r2SCAN run on silicon (Si), As_Si–Te_Si center, spin-polarized, total moment 1 μB at charge state +2 and 0 μB at charge state +1 (remark: it has rearranged away from the named sites; the pair isn't bound at some charges; one vibration describes it poorly; one charge would lose its carrier to a band; from an extrapolated curve; such barriers missed their lab check, and real ones can be far lower) finished: ΔEb for h⁺ capture (Marcus), initial charge state +1 = 0.15 eV